Ti4AlC2Bi [P-6m2] / r2SCAN meta-GGA (remark: doubtful: it includes the strain energy of another functional's geometry) / E_form -0.7 eV atom⁻¹
TaSn2ReS8 [P2/m] / r2SCAN+D3(BJ) / crystallographic density D_x 5.518 g/cm^3 / average nearest-neighbor distance 2.449 Å / unit cell dimension a 6.440 Å / b 3.462 Å / unit-cell edge length c 11.79 Å / angle β between the conventional lattice vectors a and c 99.78 degrees
Ba3SrTe4 [Pm-3m] / DFT (PBEsol) / unit cell dimension a 6.869 Å / crystallographic density D_x 5.175 g/cm^3 / average nearest-neighbor distance 3.434 Å / smallest first-neighbour distance of barium 3.434 Å / d_max from Ba to its first coordination shell 3.434 Å
HfPtS4 [P2/m] / DFT-LDA / hole eff. mass (directional harmonic avg.) 0.574 m0